Computed values

When V3SiO in Cmcm is calculated with DFT-HSE06, the density of states N(E) averaged over approximately EF ± 0.2 eV is 0.376 states/eV per atom. When IrAu7 in Fm-3m is calculated with DFT-PBEsol, the density of states N(E) averaged over approximately EF ± 0.2 eV is 0.578 states/eV per atom, the modulus of rigidity (Hill average) is 19.79 GPa, the aggregate Young's modulus Y (VRH) is 57.42 GPa, the elastic stiffness coefficient c11 is 207.0 GPa, the elastic stiffness coefficient c12 is 189.5 GPa and the elastic stiffness coefficient c44 is 33.83 GPa. When niobium tetrafluoride (NbF4) in I4/mmm (+3% biaxial strain in the (001) plane, other dimensions held) is calculated with r2SCAN+D3(BJ) (remark: doubtful: the average over energy may be far from the value at the Fermi level itself, and can even change the other way), the density of states N(E) averaged over approximately EF ± 0.2 eV is 0.359 states/eV per atom. When La2BiAs in P4/mmm (at 1.5 GPa) is calculated with SCAN+rVV10, the density of states N(E) averaged over approximately EF ± 0.2 eV is 0.085 states/eV per atom. We ran rev-vdW-DF2 on tungsten dioxide (WO2) in Fm-3m (remark: doubtful) and found that its density of states N(E) averaged over approximately EF ± 0.2 eV is 1.523 states/eV per atom and its energy per atom referenced to the R3m structure is 462.3 meV per atom. We ran DFT-PBEsol on Zr2Ni2Cu in C2/c and found that its density of states N(E) averaged over approximately EF ± 0.2 eV is 0.881 states/eV per atom. We ran r2SCAN-L on CrRu2Ir6 in C2/m (+1.6% biaxial strain in the (001) plane, other dimensions held) and found that its density of states N(E) averaged over approximately EF ± 0.2 eV is 0.994 states/eV per atom. We ran DFT-r2SCAN on AgAuNiSn in P3m1 (at 10 GPa) and found that its density of states N(E) averaged over approximately EF ± 0.2 eV is 0.353 states/eV per atom. We ran DFT-r2SCAN on TaSbRh6 in P4/mmm (-2.4% uniaxial strain along [110]) and found that its density of states N(E) averaged over approximately EF ± 0.2 eV is 0.571 states/eV per atom, its energy difference ΔE with respect to the unstrained lattice is 10.59 meV per atom and its longitudinal stress in uniaxial tension (+) or compression (−) is -9.926 GPa. We ran r2SCAN+D3(BJ) on CuSnSb in I4mm and found that its density of states N(E) averaged over approximately EF ± 0.2 eV is 0.415 states/eV per atom and its ⟨vF⟩ is 8.902 10⁵ m/s. When CrMnRh4Al2 in P4/mmm is calculated with DFT-PBEsol, the density of states N(E) averaged over approximately EF ± 0.2 eV is 0.555 states/eV per atom, the spin polarisation near the Fermi level is 85.46 %, the maximum site-projected spin moment is 3.540 Bohr magnetons, the E_MAE (easy axis > 0) is -0.016 meV per atom, the magnetocrystalline anisotropy constant K (K > 0 for an easy axis) is -0.187 MJ/m³ and the orbital part of the moment on the most strongly magnetic element is 0.021 Bohr magnetons. When Mo5Cr in C2/m (+1% uniaxial strain along [010]) is calculated with rVV10, the density of states N(E) averaged over approximately EF ± 0.2 eV is 0.659 states/eV per atom. We ran DFT-r2SCAN on CdMoN2 in P6_3mc and found that its density of states N(E) averaged over approximately EF ± 0.2 eV is 0.143 states/eV per atom. We ran DFT-r2SCAN on Co3Si in Pm-3m and found that its density of states N(E) averaged over approximately EF ± 0.2 eV is 0.796 states/eV per atom, its ⟨vF⟩ is 3.421 10⁵ m/s, its spin polarisation near the Fermi level is -44.31 %, its modulus of rigidity (Hill average) is 68.28 GPa, its aggregate Young's modulus Y (VRH) is 180.0 GPa and its elastic stiffness coefficient c11 is 198.1 GPa. When Sc3Rh2Ag3 in P-62m (on the lattice of Sc3Co2Ag3) is calculated with DFT-PBEsol, the density of states N(E) averaged over approximately EF ± 0.2 eV is 0.523 states/eV per atom. When TaV5Rh2 in P-4m2 (+1% biaxial strain in the (001) plane) is calculated with DFT-PBEsol (remark: doubtful: the average over energy may be far from the value at the Fermi level itself, and can even change the other way), the density of states N(E) averaged over approximately EF ± 0.2 eV is 0.823 states/eV per atom. When Ta3Os in Pm-3n is calculated with mBEEF, the density of states N(E) averaged over approximately EF ± 0.2 eV is 0.561 states/eV per atom. When Al2B2N3P in R3m is calculated with rev-vdW-DF2, the density of states N(E) averaged over approximately EF ± 0.2 eV is 0.065 states/eV per atom. When LaBi2 in Cmmm is calculated with DFT-r2SCAN, the density of states N(E) averaged over approximately EF ± 0.2 eV is 0.465 states/eV per atom. We ran rMGGAC on CuGa2Te4 in P-42m and found that its density of states N(E) averaged over approximately EF ± 0.2 eV is 0.533 states/eV per atom. When Zn2GaMg in Pmma is calculated with HISS, the density of states N(E) averaged over approximately EF ± 0.2 eV is 0.260 states/eV per atom. When Au5Sn in R32 (+1.5% shear strain between [0001] and [1-100]) is calculated with MS-PBEl, the density of states N(E) averaged over approximately EF ± 0.2 eV is 0.265 states/eV per atom and the shear stress is 0.525 GPa. When Y5CoPd4 in P4/mmm (on the lattice of Y5CoAg4) is calculated with DFT-PBEsol, the density of states N(E) averaged over approximately EF ± 0.2 eV is 0.621 states/eV per atom, the spin polarisation near the Fermi level is 3.07 % and the maximum site-projected spin moment is 0.952 Bohr magnetons. We ran DFT-r2SCAN on TaCo4Cu in F-43m (+4.5% biaxial strain in the (001) plane, other dimensions held) and found that its density of states N(E) averaged over approximately EF ± 0.2 eV is 0.951 states/eV per atom, its spin polarisation near the Fermi level is -56.76 % and its maximum site-projected spin moment is 1.679 Bohr magnetons. We ran DFT-HSE06 on Fe2AuPdNi4 in P4/mmm and found that its density of states N(E) averaged over approximately EF ± 0.2 eV is 0.266 states/eV per atom, its spin polarisation near the Fermi level is -39.90 % and its maximum site-projected spin moment is 3.562 Bohr magnetons. We ran SCAN on Mg3HfAu4 in P4/mmm and found that its density of states N(E) averaged over approximately EF ± 0.2 eV is 0.416 states/eV per atom. We ran DFT (LDA) on Tl2PBi in I-42d and found that its density of states N(E) averaged over approximately EF ± 0.2 eV is 0.157 states/eV per atom. We ran BEEF-vdW on CoVAl in I4mm and found that its density of states N(E) averaged over approximately EF ± 0.2 eV is 0.989 states/eV per atom and its ⟨vF⟩ is 1.950 10⁵ m/s. When MgIr2Sn2 in P4/nmm is calculated with DFT-PBEsol (remark: doubtful), the density of states N(E) averaged over approximately EF ± 0.2 eV is 0.301 states/eV per atom. When ordered ZnGa1.5Al0.5In in Immm is calculated with LAK, the density of states N(E) averaged over approximately EF ± 0.2 eV is 0.317 states/eV per atom. We ran vdW-DF-cx on NbNiSi in Imma and found that its density of states N(E) averaged over approximately EF ± 0.2 eV is 0.675 states/eV per atom. We ran OFR2 on Hf3B2 in P4/mbm (on the lattice of Ta3B2) and found that its density of states N(E) averaged over approximately EF ± 0.2 eV is 0.802 states/eV per atom.